{"formula": "hexagonal V3Co3GaGe2(10-11) slab", "sg": "#189", "xc": "r2SCAN meta-GGA", "surface energy [J m⁻²]": 2.0}
{"formula": "triclinic MoB2O6(100) slab", "sg": "#1", "xc": "r2SCAN meta-GGA", "remark": "perhaps lowered by a distortion", "surface energy [J m⁻²]": 0.5}
{"formula": "half-Heusler LiMgBi(110) slab", "xc": "r2SCAN+rVV10", "surface energy [J m⁻²]": 0.2}
{"formula": "Sc2Zr3S5", "sg": "P-6m2", "case": "(20-23) surface", "xc": "r2SCAN+rVV10", "surface energy [J m⁻²]": 1.6}
{"formula": "cubic MgTe(110) slab", "sg": "#223", "xc": "r2SCAN+rVV10", "surface energy [J m⁻²]": 0.3}
{"formula": "orthorhombic FePtSi(112) slab", "sg": "#62", "xc": "r2SCAN meta-GGA", "surface energy [J m⁻²]": 1.5}
{"formula": "monoclinic La4SbO4I(100) slab", "sg": "#10", "xc": "r2SCAN+D4", "surface energy [J m⁻²]": 0.6}
{"formula": "Ni3Ga2As", "sg": "Pmn21", "case": "(211) surface, no spin", "xc": "r2SCAN meta-GGA", "surface energy [J m⁻²]": 1.5}
{"formula": "wurtzite AgBr", "sg": "P63mc", "case": "(11-20) surface", "xc": "r2SCAN meta-GGA", "remark": "perhaps lowered by a distortion", "surface energy [J m⁻²]": 0.1}
{"formula": "MoOs8Ir", "sg": "Amm2", "case": "(001) surface", "xc": "r2SCAN meta-GGA", "surface energy [J m⁻²]": 3.5}
{"formula": "tetragonal Mn4Ir3Al(114) slab", "sg": "#119", "xc": "r2SCAN meta-GGA", "surface energy [J m⁻²]": 1.9}
{"formula": "hexagonal MnNiGa(11-24) slab", "xc": "r2SCAN meta-GGA", "surface energy [J m⁻²]": 1.6}
{"formula": "tetragonal Mn4Ir3Al4(100) slab", "sg": "#123", "xc": "r2SCAN meta-GGA", "surface energy [J m⁻²]": 1.8}
{"formula": "chalcopyrite ZnGeSb2(101) slab", "sg": "#122", "xc": "r2SCAN meta-GGA", "surface energy [J m⁻²]": 0.6}
{"formula": "orthorhombic BiTaCl8(201) slab", "sg": "#62", "xc": "r2SCAN+rVV10", "surface energy [J m⁻²]": 0.1}
{"formula": "cubic PtAlSi(110) slab", "sg": "#216", "xc": "r2SCAN meta-GGA", "surface energy [J m⁻²]": 1.5}
{"formula": "ZrNb3Fe8", "sg": "I-42d", "case": "(114) surface", "xc": "r2SCAN meta-GGA", "surface energy [J m⁻²]": 2.6}
{"formula": "orthorhombic PoTeSe(110) slab", "sg": "#31", "xc": "r2SCAN+rVV10", "surface energy [J m⁻²]": 0.6}
{"formula": "MgB10H8", "sg": "C2/c", "case": "(22-1) surface", "xc": "r2SCAN meta-GGA", "remark": "may be polar", "surface energy [J m⁻²]": 0.5}
{"formula": "tetragonal Mn2CuGa(110) slab", "sg": "#123", "xc": "r2SCAN meta-GGA", "surface energy [J m⁻²]": 1.4}
{"formula": "MgGaAsPo", "sg": "R3m", "case": "(01-15) surface", "xc": "r2SCAN meta-GGA", "surface energy [J m⁻²]": 0.4}
{"formula": "orthorhombic Ge3N4(301) slab", "sg": "#62", "xc": "r2SCAN meta-GGA", "surface energy [J m⁻²]": 1.2}
{"formula": "rhombohedral Mn3Pd(10-11) slab", "sg": "#166", "xc": "r2SCAN meta-GGA", "surface energy [J m⁻²]": 1.6}
{"formula": "tetragonal FePd6AlB(001) slab", "sg": "#75", "case": "same orientation, cut at a different position", "xc": "r2SCAN meta-GGA", "surface energy [J m⁻²]": 1.7}
{"formula": "cubic Ti3NbFe8Sn4(111) slab", "sg": "#221", "xc": "r2SCAN meta-GGA", "surface energy [J m⁻²]": 1.9}
{"formula": "orthorhombic BiTaO4(111) slab", "sg": "#52", "xc": "r2SCAN meta-GGA", "surface energy [J m⁻²]": 0.9}
{"formula": "RaAu2S2", "sg": "I41/amd", "case": "(102) surface", "xc": "r2SCAN meta-GGA", "surface energy [J m⁻²]": 0.5}
{"formula": "NiAs-type CrSe", "sg": "P63/mmc", "case": "(20-23) surface", "xc": "r2SCAN+rVV10", "surface energy [J m⁻²]": 0.7}
{"formula": "tetragonal LiBSe2O8(113) slab", "sg": "#81", "xc": "r2SCAN meta-GGA", "remark": "may be polar", "surface energy [J m⁻²]": 0.5}
{"formula": "orthorhombic LaMoO3(100) slab", "sg": "#62", "xc": "r2SCAN meta-GGA", "surface energy [J m⁻²]": 1.5}
{"formula": "cubic ZnSnSb2(111) slab", "sg": "#216", "xc": "r2SCAN+rVV10", "surface energy [J m⁻²]": 0.5}
{"formula": "monoclinic HgReCl6(101) slab", "sg": "#5", "xc": "r2SCAN+rVV10", "remark": "may be polar", "surface energy [J m⁻²]": 0.3}